Calculated properties

Q: What does DFT (r2SCAN) give for AgAlCd2Te4 [P1]?
A: The atomic volume is 33.1 Å3/atom.